cubic VC (vanadium carbide) (Fm-3m), interstitial B (B_i) diffusion, highest saddle point along the three-dimensional migration path, B with 2 C in its first coordination shell by r²SCAN (remark: run without spin, though r2SCAN would give the crystal moments) → vibrational quantum of B for the lower of two modes orthogonal to the reaction coordinate (rigid host) 116 meV, higher vibrational energy ħω of B perpendicular to the migration path (host atoms fixed) 148 meV
hexagonal V2AlC (vanadium aluminum carbide) (P6_3/mmc), bound B–vacancy pair, with the vacancy on the V site,, B adjacent to 3 C by r²SCAN → lowest of the three local vibrational mode energies of B (host atoms fixed) 56 meV, B LVM energy (middle of 3 modes, fixed host) 82 meV, vibrational quantum hν of B in a rigid host (stiffest of three modes) 82 meV
cubic CoSi (cobalt monosilicide) (P2_13), bound B–vacancy pair, with the vacancy on the Co site,, B adjacent to 3 Co and 4 Si by r²SCAN → lowest of the three local vibrational mode energies of B (host atoms fixed) 37 meV, B LVM energy (middle of 3 modes, fixed host) 55 meV, vibrational quantum hν of B in a rigid host (stiffest of three modes) 69 meV
cubic Mo3Si (trimolybdenum silicide) (Pm-3n), bound B–vacancy pair, with the vacancy on the Mo site,, B adjacent to 2 Si and 6 Mo by r²SCAN → lowest of the three local vibrational mode energies of B (host atoms fixed) 21 meV, B LVM energy (middle of 3 modes, fixed host) 54 meV, vibrational quantum hν of B in a rigid host (stiffest of three modes) 57 meV